* low quartz (O₂Si), substitutional Ga impurity at the Si site next to a substitutional N impurity at the O site: HSE06 binding energy (positive if they attract) (Fermi level at mid-gap) -0.01 eV, binding energy (positive if they attract) (Fermi level at the conduction band's bottom) -1.56 eV, binding energy (positive if they attract) (between neutral defects) 1.70 eV
* Au₂F₈Zn (#14), substitutional Li impurity at the Zn site: r2SCAN with HSE06 band edges (remark: further charges may be stable) emission width at 300 K (electron capture at charge 0) 0.53 eV
* CrMo₄Si₃ (#140), (1 1 0) slab, terminated by half a layer of Si over 2 Mo: r2SCAN outer atoms move out from slab middle (Si) -0.05 Å
* AgHS (#39): r2SCAN+rVV10 formation energy -0.12 eV per atom
* AgFe₂Mo₃O₁₂ (#2), (0 0 1) slab, terminated by 2 O over O and FeO: r2SCAN+U surface energy 0.30 J/m²
* ringwoodite (Mg₂O₄Si), substitutional N impurity at the O site: r2SCAN with HSE06 band edges transition level above valence band (0/-1) 3.50 eV, transition level below conduction band (0/-1) 3.49 eV
* ZnAlON (Pca21), (120) surface, ending in ZnAlON over ZnAlON, from the bulk band edges: r2SCAN ionization potential 6.16 eV
* BiMg₃Sb (#156), (011̄1) slab, terminated by Sb over Mg, from the bulk band edges: r2SCAN+rVV10 ionization potential 5.04 eV
* wurtzite AlN (P63mc), Y on Al's site: PBE0 (remark: at or just beyond a band edge in HSE06) transition level above valence band (0/-1) 6.24 eV, transition level below conduction band (0/-1) 0.08 eV
* BrSY (#59): r2SCAN+rVV10 volume 29.1 Å³ per atom
* BiSbTe₃ (#160), substitutional Pb impurity at the Bi site: HSE06 transition level above valence band (0/-1) 0.00 eV, transition level below conduction band (0/-1) 0.64 eV
* O₆Sc₂Sr₃ (#139), substitutional Cl impurity at the O site, reduced coordinates (0, 0, 0.3), position 4e: HSE06 (remark: further charges may be stable) transition level above valence band (+1/0) 3.28 eV, transition level below conduction band (+1/0) 0.77 eV
* Gd3YO6 (R-3), (10-11) surface, ending in half a plane of Gd over O and O, from the bulk band edges: r2SCAN ionization potential 5.17 eV
* Ag₂CeGe₂ (#139), (1 0 1) slab, terminated by half a layer of Ce over Ag: r2SCAN work function 2.64 eV
* K₄O₄Sn (#2): r2SCAN formation energy -1.68 eV per atom
* baddeleyite-type HfO₂, substitutional Ca impurity at the Hf site next to a substitutional Ta impurity at the Hf site: PBE0 binding energy (positive if they attract) (Ca_Hf(-2) + Ta_Hf(+1) → Ca_Hf–Ta_Hf(-1)) 0.62 eV, binding energy (positive if they attract) (Ca_Hf(-2) + Ta_Hf(0) → Ca_Hf–Ta_Hf(-2)) 0.15 eV, binding energy (positive if they attract) (Ca_Hf(-2) + Ta_Hf(-1) → Ca_Hf–Ta_Hf(-3)) -0.31 eV
* monoclinic As2Se3 (P21/c), interstitial Ni, in the growth that favours it most: r2SCAN+rVV10 with HSE06 band edges (remark: further charges may be stable) formation energy with Fermi level in mid gap 0.99 eV
* B₆Ba₂MgO₁₂ (#148), substitutional Li impurity at the Mg site: r2SCAN with HSE06 band edges (remark: further charges may be stable) transition level above valence band (0/-1) 1.71 eV, transition level below conduction band (0/-1) 5.48 eV
* Co₂GaY₆ (#71), (0 1 1) slab, terminated by half a layer of Ga over Y: r2SCAN tensile surface stress averaged over directions 1.0 N/m
* BaNi₂O₈V₂ (#148), (011̄2) slab, terminated by O over Ni: r2SCAN+U moment within spheres of topmost atoms (Ni) 1.61 μB
* wurtzite GaN, substitutional F impurity at the N site next to a substitutional S impurity at the N site: r2SCAN transition level above valence band (+3/+1) 1.25 eV
* Ga1.75Sc0.25O3 (C2/m), random alloy: r2SCAN volume 10.8 Å³ per atom
* In4As3P (Pmm2): r2SCAN+rVV10 with HSE06 band edges p type limit above valence band -0.53 eV, n type limit below conduction band -1.10 eV
* Zn4B6O13 (I-43m), Si on B's site, in the growth that favours it most: r2SCAN with HSE06 band edges formation energy with Fermi level in mid gap 0.11 eV
* Ba2CuGe (R3m): r2SCAN+rVV10 volume 37.5 Å³ per atom
* MgPt5P (P4/mmm), (100) surface, ending in half a plane of MgPt2 over Pt3P: r2SCAN tensile surface stress averaged over directions 1.3 N/m
* Pd₀.₂₅Ir₀.₇₅Si (#62), configurationally random alloy: r2SCAN mixing energy -45.5 meV/atom, interaction parameter -0.486 eV per shared site, density 11.51 g/cm³, volume above Vegard's law 0.4 %
* CdTe₂Zn (#8), (1 1 3̄) slab, terminated by CdTe2Zn over CdTe2Zn: r2SCAN+rVV10 mean surface energy 0.40 J/m², mean tensile surface stress averaged over directions 0.2 N/m
* orthorhombic BaO₃Ti, (0 1 0) slab, terminated by half a layer of O over BaTiO, from the bulk band edges: HSE06 ionization potential 6.91 eV
* Br₃Sm (#63), (0 0 1) slab, terminated by Br over SmBr, from the bulk band edges: HSE06 (remark: 4f levels left out) electron affinity 4.07 eV
* C14 Laves phase ErOs₂, (101̄1) slab, terminated by half a layer of Os over ErOs: r2SCAN tensile surface stress averaged over directions 2.8 N/m
* Rb2GeS3 (C2/m), (11-1) surface, ending in Rb over S: r2SCAN+rVV10 tensile surface stress averaged over directions 0.0 N/m